{"formula": "Fe8Au", "sg": "Immm", "case": "spins alternating (001) planes", "xc": "DFT-HSE06", "net spin moment [μ_B/atom]": 0.0}
{"formula": "NbWIrCu", "sg": "Pmm2", "xc": "PET-OMat-S (machine-learned potential)", "bulk modulus [GPa]": 234}
{"formula": "vacancy-ordered double perovskite Rb2SeBr6", "sg": "Fm-3m", "case": "+2.4% axial strain along [111] at fixed cross-section", "xc": "LAK", "hole conductivity effective mass (directional harmonic mean) [m_e]": 1.954}
{"formula": "V4W3", "sg": "R-3m", "xc": "MACE-MPA-0 (machine-learned potential)", "Hill shear modulus [GPa]": 73.17, "Hill Young's modulus E_H [GPa]": 201.4, "stiffness matrix element C11 [GPa]": 359.0, "stiffness matrix element C12 [GPa]": 212.9, "stiffness matrix element C13 [GPa]": 234.0, "stiffness matrix element C33 [GPa]": 364.4}
{"formula": "Ca5Mg4Al", "sg": "P4/mmm", "xc": "r2SCAN+SOC", "mean density of states in a window of roughly ±0.2 eV centred on E_F [states/eV per atom]": 0.686}
{"formula": "BaO4", "sg": "P2/m", "xc": "r2SCAN+D3(BJ)", "mean density of states in a window of roughly ±0.2 eV centred on E_F [states/eV per atom]": 0.672}
{"formula": "Ca4AsSe2Cl", "sg": "I4/mmm", "xc": "MACE-MPA-0 (machine-learned potential)", "remark": "without LO-TO splitting", "ω_max(Γ) [cm⁻¹]": 201}
{"formula": "TiCr5Tl2", "sg": "P-4m2", "xc": "DFT-HSE06", "theoretical band gap E_g [eV]": 0.0}
{"formula": "HfZr3Sn2As2", "sg": "P3m1", "xc": "r2SCAN+SOC", "average volume per atom [Å3/atom]": 22}
{"formula": "MoWRu2Co4", "sg": "Amm2", "xc": "DFT-PBEsol", "mean density of states in a window of roughly ±0.2 eV centred on E_F [states/eV per atom]": 0.808, "near-E_F spin polarization [%]": 2.24, "largest on-site spin moment [μB]": 0.133}
{"formula": "Lu2CN2O2", "sg": "P-3m1", "xc": "MACE-MPA-0 (machine-learned potential)", "remark": "without LO-TO splitting", "ω_max(Γ) [cm⁻¹]": 2072}
{"formula": "AuBr3 (gold(III) bromide)", "sg": "P21/c", "xc": "PBEsol+D3", "remark": "doubtful: it includes the strain energy of another functional's geometry", "E_form [eV/atom]": -0.3, "measured": "formation enthalpy = -54.4 kJ/mol (298 K)"}